First-principles data

- yttrium-doped GaAs (F-43m) with a dopant concentration of 6.9×10²⁰ atoms/cm³ (3.12% of the gallium replaced), neutral dopants arranged periodically, fixed undoped r2SCAN cell, without spin-orbit interaction: TASK on r2SCAN geometries (remark: not checked against measurements) energy of the conduction valley at L relative to the band edge (undoped host) 0.337 eV, change on doping in the energy of the conduction valley at L relative to the band edge 0.015 eV
- cadmium-doped AlSb (F-43m) with a dopant concentration of 2.7×10²⁰ atoms/cm³ (1.56% of the aluminum replaced), without spin-orbit coupling, r2SCAN+rVV10 cell size and shape kept as before doping, periodically spaced neutral dopants: TASK on r2SCAN geometries (remark: not checked against measurements) energy of the conduction valley at L relative to the band edge (undoped host) 0.373 eV, change on doping in the energy of the conduction valley at L relative to the band edge -0.006 eV, energy of the conduction valley at Γ relative to the band edge (undoped host) 0.956 eV, change on doping in the energy of the conduction valley at Γ relative to the band edge -0.001 eV